(11-20)-oriented H2OZn surface (P3m1)
functional: r²SCAN+rVV10
surface energy per unit area: 0.52 J m-2

Ni8Al2Si (I4/mmm), (114) surface, no spin
functional: r2SCAN
surface energy per unit area: 2.28 J m-2

Y8AgIn7O24 (P-1), (01-1) surface
functional: r2SCAN
remark: may be polar
surface energy per unit area: 1.28 J m-2

(010)-oriented AgBiNa11Nb3O16 surface (Cm)
functional: r2SCAN
surface energy per unit area: 0.94 J m-2

(111)-oriented NiPd3Si4 surface (Pm), no spin
functional: r2SCAN
surface energy per unit area: 1.38 J m-2

Sr2Ni2GeP (Aem2), (010) surface, no spin
functional: r2SCAN
surface energy per unit area: 0.71 J m-2

(110)-oriented HfW7 surface (Im-3m)
functional: PBEsol
surface energy per unit area: 3.29 J m-2

(201)-oriented AlBa16GdO40Sc14 surface (Pm)
functional: r2SCAN
surface energy per unit area: 0.81 J m-2

CuBe3 (P-4m2), (001) surface
functional: r2SCAN
surface energy per unit area: 2.53 J m-2

ZnIn2SnN4 (I-42m), (112) surface
functional: r²SCAN+rVV10
surface energy per unit area: 1.61 J m-2

(210)-oriented As4Mn5 surface (P-43m)
functional: r2SCAN
surface energy per unit area: 0.83 J m-2

(10-1)-oriented In4Li4Mg3S20Zn9 surface (P1)
functional: r²SCAN+rVV10
remark: may be polar
surface energy per unit area: 0.81 J m-2

(11-22)-oriented CuS7SnY3 surface (P63)
functional: r2SCAN
remark: may be polar
surface energy per unit area: 0.73 J m-2

(110)-oriented Au7Ir3Zr5 surface (I4mm)
functional: r2SCAN
surface energy per unit area: 1.34 J m-2

(10-14)-oriented barium cyanamide surface (R-3m)
functional: r²SCAN+rVV10
surface energy per unit area: 0.20 J m-2

(100)-oriented AsPtSb surface (P213)
functional: r²SCAN+rVV10
surface energy per unit area: 1.24 J m-2

(10-11)-oriented molybdenum mononitride surface (P63/mmc)
functional: r2SCAN
surface energy per unit area: 2.14 J m-2

Zr2Fe3Ni (Pmma), (011) surface
functional: r2SCAN
surface energy per unit area: 2.25 J m-2

(101)-oriented Al2GaZr surface (I4/mmm)
functional: r2SCAN
surface energy per unit area: 1.57 J m-2

(10-17)-oriented MnNi3O6 surface (R3)
functional: r²SCAN+U
remark: may be polar
surface energy per unit area: 1.40 J m-2

(111)-oriented Al3Co surface (Pnma), no spin
functional: r2SCAN
surface energy per unit area: 1.58 J m-2

(001)-oriented BGSe surface (Pc)
functional: r²SCAN+rVV10
remark: may be polar
surface energy per unit area: 0.53 J m-2

(001)-oriented K3Sc7Se15Zr3 surface (Cm)
functional: PBEsol
surface energy per unit area: 0.30 J m-2

(100)-oriented Cs2HgInKS3Te surface (P21/c)
functional: r2SCAN
remark: perhaps lowered by a distortion
surface energy per unit area: 0.17 J m-2